First-principles data

At the HSE06 level, ordered Mg0.5Hg0.25Cd0.25Te (P3m1) shows a V/N of 34.6 A^3/atom.

At the r2SCAN level, C4H7BrINTe2 (Cc) (at p = 9 GPa) shows an electron effective mass m* of 1.33 m₀.

As measured, PdTe (P63/mmc) has a formation enthalpy of -39 kJ/mol (298 K). At the PET-OMAD-S (machine-learned potential) level, PdTe (P63mc) (remark: doubtful: it relaxed to a cell whose proportions differ from the given one's by over 8%) shows an enthalpy of formation of -0.08 eV per atom.

According to OFR2, NiAgAl3 (Cm) (on the lattice of NiAgIr3) has a density of states N(E) averaged over approximately E_F ± 0.2 eV of 0.386 states/eV per atom.

According to LDA, Bi2SbS4 (Imma) (remark: doubtful: it relaxed to a cell whose proportions differ from the given one's by over 8%) has a lowest ω_opt(Γ) (< 0 if imaginary) of -90.28 1/cm.

According to PET-OMat-S (machine-learned potential), NiAuPd3In (P-6m2) has a C44 of 10.52 GPa and a Hill-averaged Poisson ratio of 0.403.

According to r2SCAN, Pd2Ag2Ba2Sb3 (I-4m2) has an enthalpy of formation of -0.70 eV per atom.

At the r2SCAN level, ordered K2Na0.25Li0.75Sb (Imm2) shows a D_calc of 2.495 g/cm3, a mean nearest-neighbour distance of 3.322 angstrom, a cell parameter a of 5.383 angstrom, a unit-cell parameter b of 22.41 angstrom, a c of 9.307 angstrom and a mean radius of the first coordination shell around the antimony site of 3.319 angstrom.

According to r2SCAN, CuCo (R-3m) (at p = 10 GPa) has a density of states N(E) averaged over approximately E_F ± 0.2 eV of 0.528 states/eV per atom, an average v_F of 5.323 10⁵ m/s, a spin polarisation in the vicinity of the Fermi level of -49.44 % and a largest atomic spin magnetic moment of 1.829 Bohr magnetons.

At the PBEsol level, GaNiCuTi (F-43m) shows a density of states N(E) averaged over approximately E_F ± 0.2 eV of 0.459 states/eV per atom, an average v_F of 3.212 10⁵ m/s, a VRH shear modulus G of 54.16 GPa, a Young's modulus (Voigt–Reuss–Hill average) of 146.8 GPa, a C11 of 194.2 GPa and a C12 of 155.6 GPa.

At the PBEsol level, VNiSb2 (P63/mmc) (remark: without LO-TO splitting) shows a maximum zone-center phonon frequency (no LO-TO splitting) of 267 1/cm.

At the SevenNet-l3i5 (machine-learned potential) level, Cu6AgGe (P-6m2) shows a V/N of 13.1 A^3/atom.

At the PBEsol level, Fe6TiGe6 (Immm) (fixed MnFe6Ge6 cell) shows a magnetic moment of 0.63 μ_B/atom.

According to r2SCAN, Cu2Pt5Zr (I4/mmm) has a cell parameter a of 4.038 angstrom, a c of 14.59 angstrom, a D_calc of 16.66 g/cm3 and a mean nearest-neighbour distance of 2.668 angstrom.

At the MS0 level, Pd2Pb3 (P63/mmc) shows a V/N of 23.4 A^3/atom.

At the PET-OMat-S (machine-learned potential) level, Zn7HgSe7Te (P3m1) shows a VRH shear modulus G of 23.14 GPa, a Young's modulus (Voigt–Reuss–Hill average) of 60.28 GPa, a C11 of 81.53 GPa, a C12 of 37.41 GPa, a C13 of 30.08 GPa and a C33 of 99.91 GPa.